DFT results

When ordered Sn₀.₂₅Si₀.₂₅Ge₀.₅ (R3m, rhombohedral) (+2% (101̄0) biaxial strain, out-of-plane dimension fixed) is calculated with GFN1-xTB (tight binding), the strain energy is 9.285 meV/atom and the half-trace of the in-plane stress tensor (compression negative) is 2.760 GPa.

When ordered W₀.₅Mo₀.₅SeTe (P3m1, trigonal) (+1.5% biaxial strain parallel to (0001)) is calculated with rev-vdW-DF2, the strain energy is 5.352 meV/atom and the half-trace of the in-plane stress tensor (compression negative) is 2.546 GPa.

When MgZn₅O₆ (Cm, monoclinic) (+0.8% biaxial strain parallel to (001)) is calculated with SevenNet-l3i5 (machine-learned potential), the strain energy is 0.806 meV/atom and the half-trace of the in-plane stress tensor (compression negative) is 1.299 GPa.

We ran revPBE on Cd₅Sn (R32, rhombohedral) (+2% biaxial strain parallel to (0001)) (remark: doubtful) and found that its strain energy is 3.529 meV/atom.

We ran PET-MAD-S 1.6 (machine-learned potential) on NiAl₂ (P3̄m1, trigonal) (uniaxially strained by -1.6% along [0001]) and found that its strain energy is 2.953 meV/atom and its tension-positive uniaxial stress is -4.414 GPa.

We ran MACE-MPA-0 (machine-learned potential) on lacunar spinel V₄AlS₈ (F4̄3m, cubic) (+3.38% shear, axes [001] and [110]) and found that its strain energy is 2.975 meV/atom and its stress in shear is 1.609 GPa.

When tetragonal Mn2Sb (P4/nmm) (-2.4% biaxial strain in the (001) plane, other dimensions held) is calculated with PBE (remark: doubtful), the strain energy is 12.58 meV/atom.

We ran Stillinger-Weber (force field) on Zn2SeTe (R3m) (-3% biaxial strain in the (0001) plane) and found that its strain energy is 26.50 meV/atom and its half-trace of the in-plane stress tensor (compression negative) is -5.931 GPa.

We ran PET-OMAD-S+D3(BJ) (machine-learned potential) on In4SeS3 (P-3m1) (+2% biaxial strain in the (0001) plane) and found that its strain energy is 5.566 meV/atom and its half-trace of the in-plane stress tensor (compression negative) is 1.683 GPa.

We ran PET-OMat-S (machine-learned potential) on TaNbC (P3̄m1, trigonal) (-1.5% biaxial strain parallel to (112̄0)) and found that its strain energy is 9.260 meV/atom and its half-trace of the in-plane stress tensor (compression negative) is -7.182 GPa.

We ran PET-OMat-S (machine-learned potential) on ferroelectric LiTaO3 (R3c) (+3.6% biaxial strain in the (0001) plane, other dimensions held) and found that its strain energy is 19.62 meV/atom and its half-trace of the in-plane stress tensor (compression negative) is 7.137 GPa.

When AlN (+2.4% biaxial strain parallel to (0001)) is calculated with MEAM (force field), the strain energy is 11.70 meV/atom and the half-trace of the in-plane stress tensor (compression negative) is 6.755 GPa.

We ran PET-MAD-S 1.6 (machine-learned potential) on ordered Mg₀.₅Hg₀.₅S (R3m, rhombohedral) (-1.5% biaxial strain parallel to (0001)) and found that its strain energy is 3.442 meV/atom and its half-trace of the in-plane stress tensor (compression negative) is -1.484 GPa.

When CsKHfF₆ (P3m1, trigonal) (+1.2% biaxial strain parallel to (0001)) is calculated with PBE, the strain energy is 0.775 meV/atom and the half-trace of the in-plane stress tensor (compression negative) is 0.527 GPa.

When NaInS2 (R-3m) (+2% biaxial strain in the (0001) plane) is calculated with PET-MAD-S 1.6 (machine-learned potential), the strain energy is 6.627 meV/atom and the half-trace of the in-plane stress tensor (compression negative) is 2.466 GPa.

We ran GFN1-xTB (tight binding) on ordered MoS₁.₂₅Se₀.₇₅ (P3m1, trigonal) (-2% biaxial strain parallel to (0001)) (remark: doubtful: it relaxed to a cell whose proportions differ from the given one's by over 8%) and found that its strain energy is 8.218 meV/atom and its half-trace of the in-plane stress tensor (compression negative) is -3.644 GPa.

When ordered Na₀.₅Li₀.₅TaO₃ (R3, rhombohedral) (uniaxially strained by -3% along [112̄0]) is calculated with PBE, the strain energy is 6.508 meV/atom and the tension-positive uniaxial stress is -5.717 GPa.

When Ba₂SnTiO₆ (Amm2, orthorhombic) (-0.5% biaxial strain parallel to (001)) is calculated with PET-MAD-S 1.6 (machine-learned potential), the strain energy is 0.708 meV/atom and the half-trace of the in-plane stress tensor (compression negative) is -1.667 GPa.

We ran PET-MAD-S 1.6+D3(BJ) (machine-learned potential) on ordered Hf₀.₅Zr₀.₅S₂ (P3̄m1, trigonal) (+2.4% biaxial strain parallel to (0001)) and found that its strain energy is 12.42 meV/atom and its half-trace of the in-plane stress tensor (compression negative) is 3.585 GPa.

We ran PET-OMat-S (machine-learned potential) on Sr2HfMnO6 (P4/mmm) (+1.2% biaxial strain in the (001) plane) (remark: not the ground state) and found that its strain energy is 3.738 meV/atom and its half-trace of the in-plane stress tensor (compression negative) is 3.729 GPa.

When SbSeI (Pnma, orthorhombic) ([100] axis strained by +1%, remaining dimensions unchanged) is calculated with r²SCAN+D3(BJ) (remark: doubtful: it includes the strain energy of another functional's geometry), the strain energy is -1.839 meV/atom.

We ran PET-MAD-S 1.6 (machine-learned potential) on Zr3TiN4 (P4/mmm) (+0.75% biaxial strain in the (001) plane) and found that its strain energy is 2.195 meV/atom and its half-trace of the in-plane stress tensor (compression negative) is 3.971 GPa.

When ordered Sc₀.₇₅Al₀.₂₅N (C2/m, monoclinic) (-2.4% (001) biaxial strain, out-of-plane dimension fixed) is calculated with r²SCAN, the strain energy is 22.67 meV/atom and the half-trace of the in-plane stress tensor (compression negative) is -15.09 GPa.

When Ti2CuAl (P4/mmm) (+1% biaxial strain in the (001) plane) is calculated with EAM (force field), the strain energy is 0.415 meV/atom and the half-trace of the in-plane stress tensor (compression negative) is 0.317 GPa.